DFT results

S-for-N substitution at an N dangling-bond site back-bonded to two Si, near the Si3N4/Si(001) interface, 4.1 Å into the a-Si3N4 from interface 2
functional: r2SCAN meta-GGA
remark: one site in one model; not checked against measurements
passivation reaction energy (negative if exothermic) exchanging atoms with orthorhombic S8 and N2 molecules (Fermi level at mid-gap of Si): 0.63 eV